Simulation summary

NbMo$_2$Pt$_2$Si$_6$ (Cm)
functional: r2SCAN+SOC
N(E) within ~0.4 eV of E$_F$: 0.461 states/eV per atom

Sr$_2$CaV$_2$O$_8$ (Cm)
functional: PET-OMat-S (machine-learned potential)
maximum zone-centre vibrational frequency of the computational cell: 872.5 cm-1
Ca$_3$V$_2$O$_8$–Sr$_3$V$_2$O$_8$ mixing energy (C2/m endmembers as reference): 5.630 meV per atom

MnFe$_3$Co$_{10}$ (Pm)
functional: HSE06
magnetization M: 2.2 μB per atom

ScTiIrNi (F-43m), (110) face, 6.6 Å thick layer
functional: rMS-RPBEl
calculated band gap E$_g$: 0.0 eV

HfZrNb2N4 (P-6m2), B substituting for N (next to 3 Nb and 3 Zr), 1 in 16
functional: r2SCAN
N(E) within ~0.4 eV of E$_F$: 0.365 states/eV per atom

Zr$_8$Cu (I4/mmm), (001) face, 8.4 Å thick layer
functional: vdW-DF3-opt2
calculated band gap E$_g$: 0.0 eV

MgCu2SiS4 (Pmn21), As substituting for Si, 1 in 4
functional: HSE06
remark: doubtful: it includes the strain energy of another functional's geometry
substitution energy: 3.1 eV

ordered W$_{0.4}$Mo$_{0.6}$S$_{1.8}$Se$_{0.2}$, sheet
functional: HSE06
remark: doubtful
ionization potential (IP): 6.1 eV